compacted SiO2 glass, reaction Si-O + H2O → Si-OH + H-O of one molecule with one Si-O bond, at one 1.63 Å bond picked as typical, with the attacked Si bonded to 4 O, and the leaving O to 2 Si at an angle of 131° to the bond by r2SCAN on r2SCAN+rVV10 geometries (remark: barely checked against measurements; the glass is a bond-switching model; other bonds change too; probably about 0.2 eV too low, to judge by coupled cluster on molecules; includes the molecule's move from another atom, where it may react more easily; the attacked bond doesn't fully break) => E_act with respect to the molecule's most favorable state next to the bond 1.77 eV
OH- and H-passivated Si(100)-(2×1) with one of each on every dimer and the OH groups lined up on a single side of the row, reaction Mo(CO)6 → Mo(CO)5* + CO, 1.18 nm² cell by ωB97M-V//r2SCAN+rVV10 (remark: r2SCAN+rVV10 missed its lab check on barriers) => reaction barrier from the adsorbed state 1.42 eV, TS energy relative to separated reactants 0.84 eV